MoO2Br2/Si2H6 thermal ALD process for Mo on Mo(110), doses: 10 Pa for 2 s then 100 Pa for 10 s, with 5 s purges by a mean-field microkinetic model on rev-vdW-DF2 (worse than guessing on published processes) (remark: this model missed its lab check; some by-products' volatility is assumed; saturation is unsure, as dense layers rebuild the surface; no growth of Mo, with solid SiO2 favoured; that may be false, as this functional puts deposition too far uphill) => net Mo growth per cycle at 100 °C 0.00 atoms/nm², net Mo growth per cycle at 200 °C 0.00 atoms/nm², net Mo growth per cycle at 300 °C 0.00 atoms/nm², net Mo growth per cycle at 400 °C 0.00 atoms/nm²